Compound  Case  Theory  Remark  Result
isolated system of one neutral carbon atom and one neutral argon atom  lowest electronic state found, relative to the separate atoms  scalar-relativistic PBE0  not checked against measurements  interaction energy at a separation of 0.35 Å 766.1 eV; interaction energy at a separation of 0.4 Å 550.0 eV; interaction energy at a separation of 0.45 Å 409.1 eV; interaction energy at a separation of 0.5 Å 314.4 eV; interaction energy at a separation of 0.6 Å 198.3 eV; interaction energy at a separation of 0.7 Å 123.1 eV
an isolated pair of neutral In and Hg atoms  lowest electronic state found, relative to the separate atoms  scalar-relativistic Hartree-Fock  not checked against measurements  interaction energy at a separation of 0.9 Å 522.4 eV; interaction energy at a separation of 1 Å 335.4 eV; interaction energy at a separation of 1.1 Å 219.7 eV; interaction energy at a separation of 1.2 Å 146.1 eV; interaction energy at a separation of 1.3 Å 95.94 eV; interaction energy at a separation of 1.4 Å 63.15 eV
an isolated pair of neutral Hf and Pt atoms  lowest electronic state found, relative to the separate atoms  scalar-relativistic PBE0  not checked against measurements  interaction energy at a separation of 1 Å 281.7 eV
isolated system of one neutral neon atom and one neutral aluminum atom  lowest electronic state found, relative to the separate atoms  scalar-relativistic CCSD(T)  not checked against measurements  interaction energy at a separation of 2.6 Å 0.148 eV; interaction energy at a separation of 2.8 Å 0.074 eV; interaction energy at a separation of 3 Å 0.032 eV
isolated system of one neutral vanadium atom and one neutral zinc atom  lowest electronic state found, relative to the separate atoms  scalar-relativistic CCSD(T)  not checked against measurements  interaction energy at a separation of 0.25 Å 7528.0 eV; interaction energy at a separation of 0.3 Å 4863.6 eV; interaction energy at a separation of 0.35 Å 3321.8 eV; interaction energy at a separation of 0.4 Å 2370.2 eV; interaction energy at a separation of 0.45 Å 1662.2 eV; interaction energy at a separation of 0.5 Å 1167.8 eV
isolated system of one neutral bromine atom and one neutral krypton atom  lowest electronic state found, relative to the separate atoms  scalar-relativistic PBE0  not checked against measurements  interaction energy at a separation of 0.7 Å 636.5 eV; interaction energy at a separation of 0.8 Å 389.5 eV; interaction energy at a separation of 0.9 Å 252.8 eV; interaction energy at a separation of 1 Å 169.6 eV; interaction energy at a separation of 1.1 Å 115.1 eV; interaction energy at a separation of 1.2 Å 78.31 eV
isolated system of one neutral helium atom and one neutral arsenic atom  lowest electronic state found, relative to the separate atoms  scalar-relativistic CCSD(T)  not checked against measurements  interaction energy at a separation of 1.3 Å 4.563 eV; interaction energy at a separation of 1.4 Å 3.550 eV; interaction energy at a separation of 1.5 Å 2.918 eV; interaction energy at a separation of 1.6 Å 2.514 eV; interaction energy at a separation of 1.8 Å 1.838 eV; interaction energy at a separation of 2 Å 1.031 eV
isolated system of one neutral magnesium atom and one neutral cobalt atom  lowest electronic state found, relative to the separate atoms  scalar-relativistic r²SCAN  not checked against measurements; r2SCAN's free Co atom has a configuration that isn't the lowest in CCSD(T)  interaction energy at a separation of 1.4 Å 9.154 eV; interaction energy at a separation of 1.5 Å 6.072 eV; interaction energy at a separation of 1.6 Å 4.015 eV; interaction energy at a separation of 1.8 Å 1.278 eV; interaction energy at a separation of 2 Å -0.136 eV; interaction energy at a separation of 2.2 Å -0.792 eV
isolated system of one neutral zirconium atom and one neutral bismuth atom  lowest electronic state found, relative to the separate atoms  scalar-relativistic CCSD(T)  not checked against measurements; lacks spin-orbit coupling, which matters here; less sure, as one determinant describes the pair poorly  interaction energy at a separation of 1.8 Å 12.50 eV; interaction energy at a separation of 2.2 Å 0.037 eV
an isolated pair of neutral Lu and Os atoms  lowest electronic state found, relative to the separate atoms  scalar-relativistic Hartree-Fock  not checked against measurements; lacks spin-orbit coupling, which matters here  interaction energy at a separation of 1.1 Å 159.2 eV; interaction energy at a separation of 1.2 Å 97.29 eV; interaction energy at a separation of 1.3 Å 59.67 eV; interaction energy at a separation of 1.4 Å 36.53 eV; interaction energy at a separation of 1.5 Å 22.37 eV; interaction energy at a separation of 1.6 Å 13.87 eV
homonuclear pair of neutral ruthenium atoms in isolation  lowest electronic state found, relative to the separate atoms  scalar-relativistic PBE0  not checked against measurements  interaction energy at a separation of 1.3 Å 36.03 eV; interaction energy at a separation of 1.4 Å 19.25 eV; interaction energy at a separation of 1.5 Å 9.309 eV; interaction energy at a separation of 1.6 Å 3.626 eV; interaction energy at a separation of 1.8 Å -0.883 eV; interaction energy at a separation of 2 Å -1.764 eV
isolated system of one neutral sulfur atom and one neutral cadmium atom  lowest electronic state found, relative to the separate atoms  scalar-relativistic ωB97M-V  not checked against measurements  interaction energy at a separation of 0.6 Å 820.0 eV; interaction energy at a separation of 0.7 Å 499.1 eV; interaction energy at a separation of 0.8 Å 297.6 eV; interaction energy at a separation of 0.9 Å 179.7 eV; interaction energy at a separation of 1 Å 111.7 eV; interaction energy at a separation of 1.1 Å 71.38 eV
an isolated pair of neutral Sc and Au atoms  lowest electronic state found, relative to the separate atoms  scalar-relativistic ωB97M-V  not checked against measurements  interaction energy at a separation of 2.2 Å -1.460 eV
an isolated pair of neutral O and Cl atoms  lowest electronic state found, relative to the separate atoms  scalar-relativistic LDA  not checked against measurements  interaction energy at a separation of 0.8 Å 65.95 eV; interaction energy at a separation of 0.9 Å 33.53 eV; interaction energy at a separation of 1 Å 15.47 eV; interaction energy at a separation of 1.1 Å 5.502 eV; interaction energy at a separation of 1.2 Å 0.114 eV; interaction energy at a separation of 1.3 Å -2.679 eV
isolated system of one neutral beryllium atom and one neutral phosphorus atom  lowest electronic state found, relative to the separate atoms  scalar-relativistic ωB97M-V  not checked against measurements  interaction energy at a separation of 1.3 Å 5.753 eV; interaction energy at a separation of 1.4 Å 3.081 eV; interaction energy at a separation of 1.5 Å 1.074 eV; interaction energy at a separation of 1.6 Å -0.161 eV; interaction energy at a separation of 1.8 Å -1.170 eV
an isolated pair of neutral Br and In atoms  lowest electronic state found, relative to the separate atoms  scalar-relativistic MP2  not checked against measurements  interaction energy at a separation of 1 Å 197.1 eV; interaction energy at a separation of 1.1 Å 125.0 eV; interaction energy at a separation of 1.2 Å 80.91 eV; interaction energy at a separation of 1.3 Å 52.85 eV; interaction energy at a separation of 1.4 Å 34.33 eV; interaction energy at a separation of 1.5 Å 21.80 eV